DFT results

the reaction HCHO* → CH2* + O* on Rh(111) precovered with 11.9 F per nm², 1.01 nm² cell by r²SCAN+rVV10//rev-vdW-DF2 (remark: not checked against measurements; the slab's lower magnetic state isn't used) => ΔrE for separately adsorbed species 1.19 eV